Simulation summary

Task: estimate the r2SCAN result for Ca3LiC20 (No. 47).
Answer: enthalpy of formation -0.03 eV/atom

Q: What does r2SCAN give for YBi7Au4O18 (P1)?
A: The enthalpy of formation is -1.16 eV/atom.

Q: What does r2SCAN give for LaMo2Si2C (P4/mmm)?
A: The enthalpy of formation is -0.51 eV/atom.

Task: estimate the r²SCAN+rVV10 result for PtY4S2 (No. 63).
Answer: enthalpy of formation -1.73 eV/atom

Task: estimate the r2SCAN result for YIn2SbO7 (Imma).
Answer: enthalpy of formation -2.24 eV/atom

Q: What does r2SCAN give for MgB2O4 (magnesium metaborate) (No. 142)?
A: The enthalpy of formation is -2.61 eV/atom.

Task: estimate the HSE06 result for SnGaInZnO6 (No. 146).
Answer: enthalpy of formation -1.64 eV/atom

Q: What does r2SCAN give for Cs6O (No. 227)?
A: The enthalpy of formation is -0.48 eV/atom.